## Ta3MoCo2(110) [Fmm2, No. 42], 4.3-Å-thick slab
GGA-PBE results
WF: 4.13 eV

## BaSrPt2Sb6(110) [Amm2, No. 38], 8.0-Å-thick slab
GGA-PBE results
WF: 3.68 eV

## Si2CGe(11-20) [P3m1, No. 156], 3.4-Å-thick slab
GGA-PBE results
WF: 4.40 eV

## Cu, (111)-oriented slab, around 8 angstroms thick, outermost copper swapped out for gold
GGA-PBE results
WF: 4.94 eV

## ε-TaN(10-10) [P-62m, No. 189], 16.5-Å-thick slab
GGA-PBEsol results
WF: 4.45 eV
lab value: TaN (phase not stated): work function = 4.3 eV (film, approximate, gate metal)

## B2 NiMn(110) [Pm-3m, No. 221], 10.1-Å-thick slab
GGA-PBEsol results
WF: 4.72 eV

## B32 LiZn(111), 14.2-Å-thick slab
LDA results
WF: 3.10 eV

## CuP2(001) [P21/c, No. 14], 7.0-Å-thick slab
GGA-PBE results
WF: 5.22 eV

## NbPt2Al3(110) [Pmc21, No. 26], 11.2-Å-thick slab
GGA-PBE results
WF: 4.48 eV

## 1T-TiSe2, two-dimensional (2D) nanosheet, 5L
GGA-PBEsol results
WF: 5.39 eV

## PtNiGe(100) [Pmmn, No. 59], 4.2-Å-thick slab
GGA-PBE results
WF: 4.84 eV

## WP2(100) [C2/m, No. 12], 14.8-Å-thick slab
GGA-PBEsol results
WF: 4.66 eV

## B33 ZrNi(001) [Cmcm, No. 63], 10.0-Å-thick slab
r²SCAN results
WF: 3.93 eV

## La2Sb(100) [I4/mmm, No. 139], 9.3-Å-thick slab
r²SCAN results
WF: 2.81 eV

## RuNi, (110)-oriented slab, film thickness ~9 Å, {100}-oriented with respect to the parent cubic axes, Fe in place of the outermost Ru
GGA-PBE results
WF: 4.49 eV

## Fe3CoPtNi(11-20) [P3m1, No. 156], 4.0-Å-thick slab
LDA results
WF: 5.08 eV

## TiSi [Cmmm], (010) surface, 16.5 Å film
GGA-PBE results
WF: 3.59 eV

## TiTaC2 [R-3m], (10-10) surface, 3.6 Å film
GGA-PBEsol results
WF: 3.73 eV

## RuAl, (110)-oriented slab, around 8 angstroms thick, outermost aluminum swapped out for silicon
GGA-PBE results
WF: 4.74 eV

## NbSe2, two-dimensional (2D) nanosheet, in-plane strain εxx = εyy = +2.4%
optB88-vdW results
WF: 5.82 eV

## TiAl4, (100)-oriented slab, film thickness ~11 Å, {210}-oriented with respect to the parent cubic axes, Ga in place of the outermost Al
GGA-PBE results
WF: 4.43 eV

## Cd2NF(11-20) [R-3m, No. 166], 5.2-Å-thick slab
AM05 results
WF: 4.26 eV

## LaPtGe(110) [I41md, No. 109], 7.6-Å-thick slab
r²SCAN results
WF: 3.57 eV

## MoRu(11-20) [P-6m2, No. 187], 4.1-Å-thick slab
GGA-PBE results
WF: 4.10 eV